Computed values

Within SevenNet-0 (machine-learned potential), SrNiSi [P213] is found to have an incompressibility of 70 GPa.

Within PBEsol, BaCuSi [P4/nmm, No. 129] (remark: without LO-TO splitting) is found to have a maximum zone-center phonon frequency (no LO-TO splitting) of 309 1/cm.

The (100) surface of Pd8AgZn2 [C2/m] (13.1 Å film) was studied in r2SCAN+SOC, where its E_vac − E_F equals 4.7 eV.

A neutral missing Sc atom (V_Sc) in Co3IrSc2 [R-3m, No. 166] (pure-element reservoirs, 24-atom supercell) was studied in PET-OMat-S (machine-learned potential), where its formation energy equals 3.0 eV.